Computed values

a-Y0.7P0.3O1.8/SiGe gate stack by dielectric-dependent PBE0 (remark: a learned potential made the glass; this method failed its lab check) -> calculated band gap of the dielectric 7.058 eV
Cr/Ge(111) contact by r²SCAN -> interfacial energy 1.23 J m⁻²